Calculated properties

With r2SCAN on r2SCAN+rVV10 geometries, we obtain for an O atom (in OH; bonded to H, and to C of the surface; donating an H bond to O) of reacted atomic O (turned into OH (with H from the slab, on C)) on OCH₃-terminated α-cristobalite SiO₂(101) (4.9 OCH₃/nm²) (adsorbed at an areal density of 0.61/nm²) (remark: other products may be lower) a ground-state q_Bader(O) of -1.22 e, a net Bader charge of the core-ionized oxygen atom, core-hole charge included of -0.73 e and a Bader electrons gained by the adsorbate upon core-hole creation (overestimates the charge transfer) of 0.33. With DFT-r2SCAN, we obtain for the Si-Sr pair (Si_Al–Sr_La) in rhombohedral perovskite LAO (in the q = 0 charge state) a Bader charge of one O atom 3.3 Å from the defect center of -1.56 e, a Bader charge of one O atom 4.0 Å from the defect center of -1.57 e and a Bader charge of one O atom 4.2 Å from the defect center of -1.56 e. Calculations on the Y-vacancy pair (Y_Zr–v_O) in m-zirconium dioxide (net charge +1, at the O lattice position having 3 Zr atoms 2.05 to 2.16 Å away) with DFT-r2SCAN yield a mean Bader charge on 2 O atoms at 3.1 Å from the defect centre of -1.34 e, a mean Bader charge on the 2 O atoms in the lower-valued of 2 groups at 3.2 Å from the defect centre of -1.38 e, a q_Bader(O) for one atom 3.2 Å from the defect center (higher of 2 distinct values at this distance) of -1.32 e, a Bader charge of one Zr atom 3.2 Å from the defect center of 2.62 e, a Bader charge of one O atom 3.3 Å from the defect center of -1.36 e and a Bader charge of one Zr atom 3.7 Å from the defect center of 2.67 e. With r2SCAN on r2SCAN+rVV10 geometries, we obtain for an O atom (in C5CrO5; bonded to C; O-C 1.15 Å) of the adsorbed product of the step Cr(CO)6 → Cr(CO)5* + CO on monoclinic HfO₂(1̄11) hydroxylated to 2.3 bridged and 2.3 terminal OH groups/nm² (adsorbed at an areal density of 0.76/nm²) (remark: the product may have lower forms) a ground-state q_Bader(O) of -1.16 e. Calculations on an O atom (bonded to H and C, and to W of the surface) of intact adsorbed CF3COOH on bare W(110) (coverage 0.88 per nm²) with r2SCAN on r2SCAN+rVV10 geometries yield a ground-state q_Bader(O) of -1.20 e, a net Bader charge of the core-ionized oxygen atom, core-hole charge included of -0.86 e and a Bader electrons gained by the adsorbate upon core-hole creation (overestimates the charge transfer) of 0.51. Calculations on the S-Li pair (S_O–Liᵢ) in β-gallium(III) oxide (C2/m, no. 12) (net charge +1, at the O lattice position having 3 Ga atoms 1.84 to 1.94 Å away) with DFT-r2SCAN yield a Bader charge of one O atom 1.8 Å from the defect center of -1.33 e, a Bader charge of one O atom 2.0 Å from the defect center of -1.35 e, a Bader charge of one Ga atom 2.2 Å from the defect center of 1.89 e, a Bader charge of one Ga atom 2.3 Å from the defect center of 1.89 e, a Bader charge of one O atom 2.5 Å from the defect center of -1.31 e and a Bader charge of one Ga atom 2.6 Å from the defect center of 1.88 e. With r2SCAN on r2SCAN+rVV10 geometries, we obtain for a surface O atom (bonded to 3 La, and to Si of the adsorbate; 0.5 Å above the adsorbate-free surface's top heavy atom) beside reacted Si2H6 (split into SiH3 (on O) and SiH3 (on La)) on pristine (0001) facet of hexagonal-phase La₂O₃ (adsorbed at an areal density of 0.83/nm²) (remark: other products may be lower) a ground-state q_Bader(O) of -1.58 e. Calculations on an O atom (bonded to C and Al; accepting an H bond from N) of intact adsorbed AlMe2(OiPr) on (111)-oriented TiN with one NH on every N site of the next growth layer (adsorbed at an areal density of 1.08/nm²) with r2SCAN on r2SCAN+rVV10 geometries (remark: an idealized termination) yield a ground-state q_Bader(O) of -1.37 e. Calculations on an O atom (in ClMoO2; bonded to Mo; one of 2 alike) of the adsorbed product of the step Ge-H* + MoO2Cl2 → Ge-MoO2Cl* + HCl on Ge(111), with one H on each top Ge atom (coverage 0.80 per nm²) with r2SCAN on r2SCAN+rVV10 geometries (remark: the product may have lower forms; less sure, as electrons probably drifted into a level that the hole pulls down) yield a net Bader charge of the core-ionized oxygen atom, core-hole charge included of -0.55 e and a Bader electrons gained by the adsorbate upon core-hole creation (overestimates the charge transfer) of 0.58. Calculations on a surface O atom (bonded to H and Al, and to Hf of the adsorbate; donating an H bond to O; 0.6 Å below the adsorbate-free surface's top heavy atom) beside intact adsorbed Hf(MeCp)2Me(OMe) on amorphous Al2O3 with 7.2 OH per nm² (coverage 0.45 per nm²) with r2SCAN on r2SCAN+rVV10 geometries (remark: one small patch, and a learned potential made the glass; the surface is metastable, as it has a lower form; a bond of the surface opens) yield a ground-state q_Bader(O) of -1.43 e and a net Bader charge of the core-ionized oxygen atom, core-hole charge included of -0.86 e. With r2SCAN on r2SCAN+rVV10 geometries, we obtain for an O atom (in O2; bonded to O, and to N of the surface) of reacted O2 (split into O (on N) and O (on Si)) on a-Si₃N₄ terminated by F (4.3 nm⁻²) and NH (4.3 nm⁻²) (adsorbed at an areal density of 0.86/nm²) (remark: one small patch, and a learned potential made the glass; the surface is metastable, as it has a lower form; other products may be lower) a ground-state q_Bader(O) of -0.25 e. With r2SCAN on r2SCAN+rVV10 geometries, we obtain for a surface O atom (bonded to H and 2 Zn; accepting an H bond from O; 0.3 Å above the adsorbate-free surface's top heavy atom) beside intact adsorbed SiH2Cl2 on hydroxylated wz-ZnO(0001) (5.6 μ-OH nm⁻²) (adsorbed at an areal density of 0.92/nm²) (remark: the slab has an unscreened polarization field; at best metastable, as a reacted form is lower; a bond of the surface opens) a ground-state q_Bader(O) of -1.27 e and a net Bader charge of the core-ionized oxygen atom, core-hole charge included of -0.79 e. Calculations on the Al-Hf pair (Al_In–Hf_In) in c-indium(III) oxide (charge state +1, on the In site with 6 O neighbors at 2.18 Å and the In site with 6 O neighbors at 2.13–2.23 Å) with DFT-r2SCAN yield a Bader charge of one O atom 0.8 Å from the defect center of -1.40 e, a Bader charge of one O atom 2.4 Å from the defect center of -1.37 e, a mean Bader charge on 2 O atoms at 2.5 Å from the defect centre of -1.31 e, a Bader charge of one O atom 2.6 Å from the defect center of -1.38 e, a Bader charge of one In atom 2.7 Å from the defect center of 1.92 e and a Bader charge of one O atom 2.9 Å from the defect center of -1.38 e. Calculations on the N-H pair (N_O–Hᵢ) in HfSiO₄ (hafnium silicate) (I4₁/amd, no. 141) (in the q = +2 charge state) with DFT-r2SCAN yield a Bader charge of one O atom 3.3 Å from the defect center of -1.49 e, a Bader charge of one O atom 4.0 Å from the defect center of -1.46 e and a Bader charge of one O atom 4.1 Å from the defect center of -1.47 e. Calculations on an interstitial O atom (Oᵢ) in NbN (niobium nitride) (P6̄m2, no. 187) (most stable position, O coordination: 3 Nb + 6 N) with DFT-r2SCAN yield a net Bader charge of oxygen of -1.12 e and an oxygen atomic volume V from Bader partitioning of 7.3 Å3. With r2SCAN on r2SCAN+rVV10 geometries, we obtain for an O atom (bonded to C and Ru) of intact adsorbed Ru(acac)3 on clean Mo(110) surface (adsorbed at an areal density of 0.65/nm²) (remark: partly dissociated, with a bond stretched by over 18%; at best metastable, as a reacted form is lower) a ground-state q_Bader(O) of -1.15 e. With DFT-r2SCAN, we obtain for the N-Y pair (N_O–Y_Zr) in HfZrO₄ (HZO) (Pc, no. 7) (ferroelectric orthorhombic phase with alternating (001) planes of Hf and Zr, q = 0, at the O site neighboring 2 Hf at 2.04–2.13 Å and 1 Zr at 2.17 Å) a Bader charge of one O atom 4.2 Å from the defect center of -1.34 e. Calculations on the Hf-O pair (Hf_Y–Oᵢ) in cubic yttria (Ia3̄, no. 206) (net charge -1, at the Y lattice position having 6 O atoms 2.25 to 2.33 Å away) with DFT-r2SCAN yield a Bader charge of one O atom 1.0 Å from the defect center of -1.36 e, a mean Bader charge on 3 O atoms at 2.1 Å from the defect centre of -1.41 e, a Bader charge of one O atom 2.7 Å from the defect center of -1.45 e, a mean Bader charge on 3 Y atoms at 2.8 Å from the defect centre of 2.22 e, a Bader charge of one O atom 3.0 Å from the defect center of -1.45 e and a Bader charge of one O atom 3.3 Å from the defect center of -1.45 e. Calculations on a surface O atom (bonded to 2 H and Al; donating an H bond to Br, donating an H bond to O; 0.1 Å above the adsorbate-free surface's top heavy atom) beside reacted HBr (split into Br (with no bond to the surface) and H (on O)) on AlN(10-10), with one OH on each top Al and one H on each top N (coverage 1.08 per nm²) with r2SCAN on r2SCAN+rVV10 geometries (remark: the surface is metastable, as it has a lower form; other products may be lower) yield a ground-state q_Bader(O) of -1.47 e and a net Bader charge of the core-ionized oxygen atom, core-hole charge included of -0.89 e.